Cd₃HgSe₂Te₂ (P3m1, no. 156) by vdW-DF2 → single-crystal elastic constant C44 8.90 GPa, ν_H 0.352, longitudinal wave velocity of the polycrystalline aggregate 2.891 km s⁻¹, transverse elastic wave velocity in the polycrystal 1.380 km s⁻¹, Debye temperature from elastic wave velocities 139.7 K
osmium disilicide (OsSi₂) (P4/mmm, no. 123) by SevenNet-l3i5 (machine-learned potential) → single-crystal elastic constant C44 47.21 GPa, ν_H 0.341, longitudinal wave velocity of the polycrystalline aggregate 5.132 km s⁻¹, transverse elastic wave velocity in the polycrystal 2.520 km s⁻¹, Debye temperature from elastic wave velocities 343.9 K
MgCu₂Zn (Fm3̄m, no. 225) by GGA-PBEsol → single-crystal elastic constant C44 78.56 GPa, ν_H 0.338
half-Heusler MgPtSn by GGA-PBEsol → single-crystal elastic constant C44 35.78 GPa, ν_H 0.347, longitudinal wave velocity of the polycrystalline aggregate 4.036 km s⁻¹, transverse elastic wave velocity in the polycrystal 1.951 km s⁻¹, Debye temperature from elastic wave velocities 238.1 K
MgLaScCd (F-43m) by GGA-PBEsol → single-crystal elastic constant C44 39.29 GPa, ν_H 0.315, longitudinal wave velocity of the polycrystalline aggregate 3.924 km s⁻¹, transverse elastic wave velocity in the polycrystal 2.039 km s⁻¹, Debye temperature from elastic wave velocities 230.5 K
RuIr₂Ag (P3m1, no. 156) by MACE-MPA-0 (machine-learned potential) → single-crystal elastic constant C44 59.90 GPa, ν_H 0.321, longitudinal wave velocity of the polycrystalline aggregate 4.709 km s⁻¹, transverse elastic wave velocity in the polycrystal 2.416 km s⁻¹, Debye temperature from elastic wave velocities 326.8 K
NaInHfF₆ (P312, no. 149) by PET-MAD-S 1.6 (machine-learned potential) → single-crystal elastic constant C44 9.97 GPa, ν_H 0.344, longitudinal wave velocity of the polycrystalline aggregate 2.932 km s⁻¹, transverse elastic wave velocity in the polycrystal 1.431 km s⁻¹, Debye temperature from elastic wave velocities 181.4 K
MgLa₃Y₂ (P4/mmm, no. 123) by MACE-MPA-0 (machine-learned potential) → single-crystal elastic constant C44 30.33 GPa, ν_H 0.276, longitudinal wave velocity of the polycrystalline aggregate 3.278 km s⁻¹, transverse elastic wave velocity in the polycrystal 1.824 km s⁻¹, Debye temperature from elastic wave velocities 186.9 K